Computed values

Formula & Space group & Case & Theory & Result \\
\hline
CuGa$_{2}$PS$_{2}$ & I$\bar{4}$m2, no. 119 & +3% [001] uniaxial strain & PBEsol & mean electron effective mass 0.12 electron masses \\
In$_{4}$Al$_{2}$NAs$_{5}$ & P3m1, no. 156 & ε$_{biax}$ = -2% in the (0001) plane & PET-OMat-S (machine-learned potential) & energy relative to the unstrained cell 7.422 meV/atom; mean in-plane stress, positive in tension -2.406 GPa \\
MnTeS$_{2}$ & R$\bar{3}$m, no. 166 & - & r2SCAN & calculated band gap 0.00 eV \\
C$_{10}$F$_{4}$N$_{4}$S$_{4}$ & P2$_{1}$/c, no. 14 & using the C$_{10}$H$_{4}$N$_{4}$S$_{4}$ cell parameters & LDA & mean electron effective mass 1.91 electron masses \\
SiSb & R3m & - & r²SCAN+D3(BJ) & shear modulus (Hill average) 21.94 GPa; Young's modulus (Hill average) 53.03 GPa; elastic constant C11 112.7 GPa; elastic constant C12 26.83 GPa; elastic constant C13 10.33 GPa \\
TiRuPtCu & Pmmm, no. 47 & under 6 GPa pressure & HSE12s & calculated band gap 0.00 eV \\
B19 TiAu martensite & - & +1.5% [010] uniaxial strain & PBEsol & net magnetic moment 0.29 μB per atom \\
Fe$_{6}$SiC$_{2}$F$_{6}$ & P$\bar{3}$1m, no. 162 & using the Ti$_{6}$SiC$_{2}$F$_{6}$ cell parameters & r²SCAN+rVV10 & net magnetic moment 1.34 μB per atom \\